formula; space group; system; functional; remark; result
gaseous GeCl2(OH); -; name: dichloro(hydroxo)germanium; ωB97M-V//ωB97X-D3(BJ); -; "Cl 3p share of the orbital emptied by vertical ionization 32 %; Ge 4s share of the orbital emptied by vertical ionization 26 %; Ge 4p share of the orbital emptied by vertical ionization 24 %; O 2p share of the orbital emptied by vertical ionization 13 %; share of the orbital emptied by vertical ionization that lies outside the free atoms' occupied shells 5 %; root-mean-square radius of the orbital emptied by vertical ionization 1.9 Å"
β-Si3N4(0001) with 6.0 OH and 6.0 NH per nm²; -; reaction O-H* + Hf(MeCp)2Me(OMe) → O-Hf(MeCp)2(OMe)* + CH4 (Hf(MeCp)2Me(OMe) = methoxo(methyl)bis(methylcyclopentadienyl)hafnium), 1.50 nm² cell; r²SCAN+rVV10; "not checked against measurements; the slab has a lower form"; "reaction energy (from the separated reactants to the adsorbed products) -2.54 eV; reaction energy (from the separated reactants to the separated products) -2.36 eV; reaction energy (from the separated reactants to the separated products, with the surface annealed) -2.47 eV; desorption energy of the gaseous product 0.18 eV"
Al/Ir-terminated IrAl(110) with one Al atom 2.2 Å below the surface replaced by Mg; -; -; rev-vdW-DF2; this method missed its lab check on pure metals; "substitution energy (Mg taken from solid Mg, Al returned to solid Al) 1.03 eV; segregation energy (from the like site 4.4 Å deep, negative if this site is favored) 0.29 eV"
Si substituting for Ru at the coincidence interface of RuAl(110) with Si-terminated 3C-SiC(111); -; area per solute 1.64 nm², supercell with 13:20 surface cells, rotation angle 16.1°, in-plane strains in SiC of 0.8% and -1.3%; DFT (r2SCAN); "not checked against measurements; an idealized interface, with no sites tried inside the SiC; the host has moments that may be an artifact; includes a transfer of charge that parted faces wouldn't have"; free-surface segregation energy from a substitutional site in bulk RuAl (negative if bound) (solute on the SiC fracture surface) -0.64 eV
polar orthorhombic (Pca21) HfO2 with B on 6.25% of the cation sites and compensating vacancies on 1.56% of the O sites; -; stress-free, one Hf30B2O63 SQS, homogeneous ferroelectric reversal along the tetragonal-mediated path; r²SCAN+rVV10; "not checked against measurements; the tetragonal structure is distorted"; "switching barrier 82.4 meV per formula unit; energy of the reversed state relative to the start, with the dopants left in place 16.7 meV per formula unit; spontaneous polarization (half the charge switched along c) 48.3 μC/cm²"
O vacancy with added H near the interface of orthorhombic Hf0.5Zr0.5O2(100) on amorphous SiO2; -; at a depth of 0.3 Å in orthorhombic Hf0.5Zr0.5O2, measured from interface 1; hybrid DFT (HSE06); "one site in one model; the passivant doesn't stay bonded at the defect; includes a wider rearrangement of the stack; its depth differs with its charge; not checked against measurements"; "binding energy (positive if bound) relative to interstitial H 2.8 Å into the amorphous SiO2 (Fermi level at the VBM of orthorhombic Hf0.5Zr0.5O2) 0.74 eV; binding energy (positive if bound) relative to interstitial H 2.8 Å into the amorphous SiO2 (Fermi level at mid-gap of orthorhombic Hf0.5Zr0.5O2) 0.74 eV"
W; Im-3m; free-standing 0.8 nm diameter [110] nanowire, 14 atoms per repeat; DFT (r2SCAN); "magnetic here, unlike the bulk, perhaps spuriously; functionals differ widely on its moments; another spin state competes"; "largest atomic magnetic moment 0.10 μB; lowest atomic magnetic moment (negative if opposed to the largest) -0.01 μB; net sum of the atomic magnetic moments (per 14-atom cell) 0.72 μB"
gaseous AlCpCl; -; name: chloro(cyclopentadienyl)aluminium; binary-encounter-Bethe (BEB) theory on Hartree-Fock orbitals with an ωB97M-V threshold; not checked against measurements; "electron-impact ionization rate coefficient (Maxwellian electrons, kT = 2 eV) 1e-15 m³/s; electron-impact ionization rate coefficient (Maxwellian electrons, kT = 3 eV) 5.8e-15 m³/s; electron-impact ionization rate coefficient (Maxwellian electrons, kT = 5 eV) 2.9e-14 m³/s; electron-impact ionization rate coefficient (Maxwellian electrons, kT = 10 eV) 1.3e-13 m³/s"
bare Cu(111); -; "tetrakis(dimethylamido)hafnium adsorbed on a full inhibitor layer of acetic acid (bound by AcOH → C2H3O2* + ½ H2; 6.7 per nm²), 1.48 nm² cell, gas at 10 Pa"; transition-state theory on rev-vdW-DF2//r²SCAN+rVV10; "not checked against measurements; with estimated vibrations"; log10 of the equilibrium fractional coverage by the intact molecule, ignoring reactions (250 °C) -11.6
gaseous IrBr3; -; name: iridium tribromide; ωB97M-V//ωB97X-D3(BJ); a ground state's spin is unsure; "change in the cation's energy on relaxing from the neutral's geometry -0.10 eV; change in the anion's energy on relaxing from the neutral's geometry -0.29 eV"
amorphous In-Ga-Zn-O (In:Ga:Zn = 2:1:1); -; "O atom (bonded to 2 In and 1 Ga; 3.27 Å from the defect) at interstitial H (charge -1; as a hydroxyl; nearest metals Ga at 2.4 Å, Zn at 2.5 Å, In at 2.6 Å, Zn at 2.7 Å and Ga at 3.1 Å)"; DFT (r2SCAN); "not checked against measurements; a learned potential made the glass; metals trap two of the electrons, and in HSE06 such forms are almost never as stable as charge +1; includes a lasting rearrangement of the glass; without the cell's charged background, about 0.2 eV higher per unit of positive charge; with the core hole its sign may differ"; "initial-state O 1s binding-energy shift (relative to its element's mean in the defect-free film) -0.18 eV; initial-state O 1s binding-energy shift (relative to the same atom without the defect) 0.01 eV"
bare TiN(100); -; ethanethiol adsorbed, 1.16 nm² cell; transition-state theory on r²SCAN+rVV10; not checked against measurements; "Arrhenius activation energy of molecular desorption (250 °C) 0.75 eV; log10 of the prefactor of molecular desorption in s⁻¹ (250 °C) 16.4; log10 of the rate constant of molecular desorption in s⁻¹ (150 °C) 7.5; log10 of the rate constant of molecular desorption in s⁻¹ (250 °C) 9.3; log10 of the rate constant of molecular desorption in s⁻¹ (350 °C) 10.4; log10 of the rate constant of molecular desorption in s⁻¹ (450 °C) 11.2"
reaction RhCp(CO)2(g) + 2 Al(CH3)2Cl(g) → RhAl(s) + Al(CH3)Cl2(g) + CpH(g) + 3/2 C2H2(g) + 2 CO(g) + 5/2 H2(g); -; -; rev-vdW-DF2; this method missed its lab check, putting depositions too far uphill; "electronic reaction energy 4.14 eV; reaction free energy with each gas at 1 bar (200 °C) 0.68 eV; reaction free energy with each gas at 1 bar (300 °C) 0.09 eV; reaction free energy with each gas at 1 bar (400 °C) -0.50 eV"
4H-SiC; P6_3mc, #186; N_C-P_C pair, 4H host, defect with charge 0 and Cs point-group symmetry; DFT (r2SCAN); -; "mean distance from N to 2 Si neighbours (for the defect's N, 96-site cell, one k-point) 1.835 Å; net spin moment 0 μB"
4-formula-unit SrTiO3 perovskite supercell with 1 Zr substituted for Ti; -; P1 film in (001) orientation, epitaxial strain η = -1%, pseudocubic axes chosen so that a ≤ b, one domain, lattice vectors held fixed, T = 0 K; DFT (PBEsol); "the same calculation in r2SCAN+rVV10 missed its lab check; a very soft mode makes the permittivity uncertain normal to the film; for one orientation of the dopants; the cell is polar, so this may be a frozen ferroelectric's response; its symmetry isn't settled; omits the quantum motion that keeps real SrTiO3 non-polar"; "lowest principal static permittivity 49.8; middle principal static permittivity 195; highest principal static permittivity 237"
amorphous SiO2 with a methylated surface, used as a model of SiOCH, having 2.8 Si-CH3 and 1.4 OH per square nanometer; -; "reaction O-H* + Ru(EtCp)2 → O-Ru(EtCp)* + EtCpH (Ru(EtCp)2 = bis(ethylcyclopentadienyl)ruthenium) at a full inhibitor layer of tris(dimethylamino)(methyl)silane (bound by SiMe(NMe2)3 + H* → SiC5H15N2* + C2H7N; 0.7 per nm²), 1.45 nm² supercell, gas pressure 10 Pa"; transition-state theory on rev-vdW-DF2//r²SCAN+rVV10; "not checked against measurements; one patch of a glass that a learned potential made; the slab may have a lower form; with estimated vibrations"; "log10 of the net rate per site in s⁻¹, ignoring competing reactions (150 °C) -24.9; log10 of the net rate per site in s⁻¹, ignoring competing reactions (250 °C) -19.3; log10 of the net rate per site in s⁻¹, ignoring competing reactions (350 °C) -15.7"